Calculations on Ti5Os in No. 12 with r2SCAN yield a cell volume per atom of 16.2 Å^3/atom. Calculations on a (001)-oriented surface of Sr2PtGa in No. 38 with r2SCAN+rVV10 yield a surface energy γ of 0.53 J/m2. With HSE06, we obtain for Rb4ZrTe4 in No. 137 a ΔE_f of -1.19 eV/atom. Calculations on Sc2ZnN in No. 63 with r2SCAN yield a CIELAB a* − b* of 1.4. Calculations on BiGa2Se4 in No. 126 with AMSET without the carriers' screening of phonons (r2SCAN's bands fitted to HSE06's, with spin-orbit coupling) yield an AMSET electron drift mobility at T = 900 K of 1 cm² V⁻¹ s⁻¹, an AMSET-calculated power factor (PF) at 900 K, maximised over electron concentration of 1.1 μW/(cm K²), an AMSET thermopower at n = 10¹⁹ cm⁻³ and T = 900 K of -514 μV K⁻¹, a zT_max (n-type, 900 K, assumed κ_lat) of 0.10, a μ_e (AMSET, 900 K, second-best axis) of 1 cm² V⁻¹ s⁻¹ and an intrinsic electron–polar-phonon scattering rate at 900 K of 560.8 per ps. With r2SCAN, we obtain for a (20-1)-oriented surface of InGeO3 in No. 12 a surface energy γ of 0.91 J/m2. With r2SCAN, for the best-conducting or the mean polarisation, we obtain for Hf4BN2 in No. 63 (remark: above a zero of ε1 at 0.80 eV that is too damped to count) a lowest plasmon energy (best-conducting or mean polarization) of 19.84 eV. With a fit to the RPA's screening (on r2SCAN's bands), we obtain for Mg4Se3S in R3m a screening wave vector of 1.15 Å⁻¹. Calculations on CdGa2Se3 in C2/m with r2SCAN yield a ΔE_f of -0.65 eV/atom. With linear response in r2SCAN, we obtain for ZrMo7 in No. 123 a λ of 0.35. With r2SCAN+U, with HSE06's ε∞, we obtain for HfVO4 in No. 12 a static dielectric constant κ of 14.1. Calculations on TiVSnC in No. 186 with r2SCAN+rVV10 yield a modulus of elasticity in shear of 93 GPa and an elastic modulus of 231 GPa. Calculations on a (012)-oriented surface of HfMoN2 in No. 62 with r2SCAN yield a work function φ of 3.22 eV. With r2SCAN, we obtain for the (011) surface of ZrNb2C2 in Immm a work function φ of 3.51 eV. Calculations on MnCrF5 in C2/c with HSE06 yield a calculated direct gap E_g^dir of 4.40 eV, a mass density of 3.67 g/cm3 and a formation energy with respect to competing phases of 11 meV atom⁻¹. When MnCrF5 (orthorhombic) is measured, the density is 3.72 g/cm³. With r2SCAN, we obtain for Hf3Fe8Ga in No. 156 a ΔE_f of -0.18 eV/atom.